formula, symmetry, system, theory, V/N [A^3/atom]
TlNb2S4, R-3m, without spin polarization, r2SCAN+rVV10, 20.1
Sr3MnGe2O9, P-3m1, -, DFT-r2SCAN, 11.0